Crystal, Symmetry, System, lab value, Method, Remark, Result
orthorhombic ordered TiNb₀.₅Ta₀.₅Co₂Si₂, #25, -, -, DFT-LDA, -, electronic density of states near the Fermi level (within about 0.4 eV) 0.883 states/eV per atom
tetragonal NdCoSi₃, #107, "(100) slab, 6.1 Å thick film", -, DFT (PBEsol), -, net spin moment 0.6 μ_B/atom
monoclinic Cu₂HfSSe₂, #12, "(001) slab, 19.9 Å thick film", -, DFT (PBEsol), -, E_surf 0.4 J/m2
monoclinic Ag₈Al₃, #12, -, -, EAM (force field), without LO-TO splitting, ω_max(Γ) 240 cm-1
monoclinic SnMoSe₄, #8, "two-dimensional structure, number of layers: 1", -, DFT-LDA, -, vacuum work function 5.6 eV
rhombohedral ordered Cs₁.₅Li₁.₅As, #166, "tellurium at the arsenic position, 1 out of 8", -, HSE06 hybrid DFT, -, calculated largest spacing between adjacent energy levels near the Fermi level 1.640 eV; calculated gap between the highest occupied and lowest unoccupied levels 0.000 eV
monoclinic MgGeNb₂O₈, #8, -, -, DFT-LDA, -, calculated largest spacing between adjacent energy levels near the Fermi level 3.163 eV; calculated gap between the highest occupied and lowest unoccupied levels 3.163 eV
cubic Mn₂CoAl, #216, "germanium at the cobalt position, 1 out of 8", -, SevenNet-0+D3(BJ) (machine-learned potential), -, energy of substitution -0.2 eV
rhombohedral Nb₃W₃PtAl, #146, -, -, r2SCAN meta-GGA, -, ΔH_f -0.2 eV atom⁻¹
monoclinic Rb₂CaZn₂S₄, #12, -, -, TASK, doubtful, hole eff. mass (directional harmonic avg.) 1.163 m_e
tetragonal Sr₂Ca₂Bi₂S, #139, "(100) slab, 5.2 Å thick film", -, WC, doubtful: it includes the strain energy of another functional's geometry, E_surf 0.5 J/m2
orthorhombic TiTaMo₄, #65, "neutral molybdenum-site vacancy (site 2 of 2), 36-site supercell", -, SOGGA, -, electronic density of states near the Fermi level (within about 0.4 eV) 0.741 states/eV per atom
Au₂InSn, -, "film, in (112̄0) orientation,, slab thickness of about 8 Å, indexed in the ordered cell, In atoms nearest the surface replaced with Bi", -, DFT-LDA, -, vacuum work function 4.3 eV
rhombohedral BiNiF₆, #148, "cadmium at the nickel position, 1 out of 4", -, r2SCAN meta-GGA, -, electronic density of states near the Fermi level (within about 0.4 eV) 0.131 states/eV per atom
chalcopyrite silver aluminium sulfide, -, "antimony at the silver position, 1 out of 10", "undoped AgAlS2 (chalcopyrite, I-42d): band gap = 3.13 eV", M06-SX, -, calculated largest spacing between adjacent energy levels near the Fermi level 1.915 eV; calculated gap between the highest occupied and lowest unoccupied levels 1.915 eV
TaRuSi, Pnma, -, -, r2SCAN+SOC, -, electronic density of states near the Fermi level (within about 0.4 eV) 0.560 states/eV per atom
tetragonal K₂Sc₂As₂O, #139, "neutral oxygen-site vacancy, 35-site supercell", -, HSE06 hybrid DFT, -, calculated largest spacing between adjacent energy levels near the Fermi level 0.458 eV; calculated gap between the highest occupied and lowest unoccupied levels 0.000 eV
orthorhombic copper germanium sulfide, #44, "oxygen at the sulfur position (next to 2 Cu and 2 Ge), 1 out of 15", -, DFT (PBEsol), -, electronic density of states near the Fermi level (within about 0.4 eV) 0.156 states/eV per atom
rhombohedral Hf₂ZrC₂, #166, -, -, DFT (PBEsol), -, electronic density of states near the Fermi level (within about 0.4 eV) 0.481 states/eV per atom
cubic TiV₃, #225, -, -, OFR2, -, electronic density of states near the Fermi level (within about 0.4 eV) 1.810 states/eV per atom
chalcopyrite CuBS₂, -, "rhenium at the copper position, with 10% rhenium", -, HSE06 hybrid DFT, "doubtful: differences from other cells or methods may come from unequal k-meshes, smearings or other settings", largest local magnetic moment (spin contribution) 1.304 Bohr magnetons
trigonal In₅AlP₅Sb, #156, "germanium at the phosphorus position (site 2 of 5), 1 out of 15", -, r2SCAN+D3(BJ), "doubtful: the moment doesn't fit the electron count, so bands are partly filled on this k-mesh", M_tot per cell 0.556 Bohr magnetons; largest local magnetic moment (spin contribution) 0.046 Bohr magnetons
monoclinic ordered Zr₀.₂₅Ti₀.₇₅PtSi, #6, -, -, r2SCAN meta-GGA, -, lattice constant a 6.433 Å; b lattice parameter 3.822 Å; lattice parameter c 7.402 Å
tetragonal Ca₂LaY, #99, "(110) slab, 7.9 Å thick film", -, HSE06 hybrid DFT, -, vacuum work function 2.8 eV
trigonal YbCd₂Sb₂, #164, "neutral helium in an interstitial position, 30-site supercell", -, DFT (PBEsol), -, electronic density of states near the Fermi level (within about 0.4 eV) 0.054 states/eV per atom
tetragonal Ag₂CuAsSe₄, #82, "tin at the arsenic position, 1 out of 5", -, r2SCAN meta-GGA, -, calculated gap between the highest occupied and lowest unoccupied levels 0.000 eV
ScZrTiAl, P4/nmm, "(100) surface, 4.2 Å film", -, DFT (PBEsol), -, E_surf 1.6 J/m2
monoclinic Ba₅Sb₂O₂, #12, -, -, DFT (PBEsol), -, mean atomic volume 33 Å3/atom
tetragonal RbK₄CuO₂Se, #123, "barium at the rubidium position, 1 out of 4", -, HSE06 hybrid DFT, doubtful, calculated largest spacing between adjacent energy levels near the Fermi level 2.030 eV; M_tot per cell 1 Bohr magnetons
monoclinic Bi₁₂S₂₃I, #8, -, -, r2SCAN+D3(BJ), -, lattice constant a 16.00 Å; b lattice parameter 12.12 Å; lattice parameter c 11.48 Å
tetragonal Ni₅AlSe₂, #139, -, -, rVV10, without LO-TO splitting, ω_max(Γ) 319 cm-1
SrCu2AsSb, P4/nmm, "(100) surface, 4.4 Å film", -, HSE06 hybrid DFT, -, electronic density of states near the Fermi level (within about 0.2 eV) 0.270 states/eV per atom